Q: What does DFT-PBE give for Cu₆SnGa [Pmm2] (remark: doubtful: it includes the strain energy of another functional's geometry)?
A: The formation energy is 0.0 eV per atom.

Task: estimate the revPBE result for BiAlPAs [Pmm2].
Answer: formation energy -0.1 eV per atom

Task: estimate the DFT-PBEsol result for SrPbTi₂O₆ [I4mm].
Answer: formation energy -2.8 eV per atom

Task: estimate the PET-OMAD-S (machine-learned potential) result for TiSSe [P3̄m1] (remark: doubtful: it includes the strain energy of another functional's geometry).
Answer: formation energy -1.1 eV per atom

Task: estimate the MACE-MPA-0 (machine-learned potential) result for Ba₂ZrHfO₆ [P4/mmm] (started as P4/mmm).
Answer: formation energy -3.5 eV per atom

Task: estimate the LAK result for InWO₃ [Pm3̄m] (started as R3c) (remark: doubtful: it includes the strain energy of another functional's geometry).
Answer: formation energy -1.7 eV per atom

Task: estimate the DFT-PBE result for InGa₂AlAs₄ [Pm].
Answer: formation energy -0.3 eV per atom

Task: estimate the DFT-PBE result for Ta₅NbC₆ [P3̄m1].
Answer: formation energy -0.7 eV per atom

Task: estimate the DFT (LDA) result for Zn₂Ga₂S₅ [P3̄m1].
Answer: formation energy -0.7 eV per atom

Task: estimate the SevenNet-l3i5 (machine-learned potential) result for ScGaAlN3 [Cmmm].
Answer: formation energy -1.0 eV per atom

Task: estimate the MACE-MPA-0+D3(BJ) (machine-learned potential) result for Ga₆P₃As₂Sb [Cm].
Answer: formation energy -0.3 eV per atom

Q: What does DFT-PBE give for Na₄ZnTe₂Cl₂ [I4/mmm]?
A: The formation energy is -1.0 eV per atom.